Calculated properties

crystal; symmetry; case; method; remark; result
bare rutile SnO2(110); -; reaction Sn(OiPr)4* + 4 H* (on O) → Sn vacancy holding 4 H + Sn(OiPr)4(g) at a top Sn atom (originally bonded to 5 O), 1.29 nm² cell; r2SCAN+rVV10; "not checked against measurements; a state may be metastable; sensitive to the slab's thickness"; etch product desorption energy 3.69 eV
beta-Ga2O3; C2/m; S_O, charge +2, at a 3-fold site of O, C1 symmetry; RPBE at r2SCAN's lattice; -; length of the defect's S-O bond 1.708 Å
oxygen vacancy (V_O) close to the interface between amorphous HfO2 and amorphous Al2O3; -; 0.9 Å into the amorphous Al2O3 from interface 1; TASK; "one site in one model; a lower structure may be missing; the same calculation in HSE06 missed its lab check"; defect level (+2/0) above E_V of a-HfO2 3.28 eV
alpha-Al2O3; -; Ru_Al, charge -2, spin 1/2, about C1 symmetry, nucleus: O with 4 Al at 1.79 to 2.09 Å, 4.31 Å from the atom with the most spin; r2SCAN on HSE06 geometries; this charge is never the stable one; "e²qQ/h for ¹⁷O -2.18 MHz; Voronoi spin population of the atom 0.003 electrons"
SiH3N(CH3)2* ⟶ SiH2N(CH3)2* + H* on a 10.1 nm⁻² F-precovered, Si-terminated RhSi(011) surface (MnP type, b < a < c); -; 1.58 nm² cell; optB88-vdW//rev-vdW-DF2; "the same calculation in rev-vdW-DF2 missed its lab check on clean surfaces' barriers; the surface itself rearranges; the layer rearranges into a lower form than its reference; it may split as it lands; the layer has a lower arrangement that the search missed; counts from the reactant's rearranged layer; may include a further rebuilding of the surface"; activation energy from the adsorbed reactant 0.20 eV
decomposition of surface-bound H2O to surface-bound OH and H on Mo(321) with 10.8 coadsorbed F atoms per nm²; -; 1.11 nm² cell; rev-vdW-DF2; not checked against measurements; ΔE_r (each adsorbed species calculated separately) -0.84 eV
amorphous Ga-Zn oxide (Ga:Zn = 1:1); -; Ga atom (bonded to 4 O at 1.84 to 1.87 Å) (the higher in coupling of 2 such), defect-free, quenched sample 7; LAK on r2SCAN geometries; "such values missed their lab check; a learned potential made the glass"; ⁷¹Ga quadrupole coupling C_Q (eQV_zz/h) 15.8 MHz
S adatom on Ir(111); -; -; GGA-PBEsol; the same calculation in r2SCAN+rVV10 missed its lab check on barriers; lowest hopping diffusion barrier 0.686 eV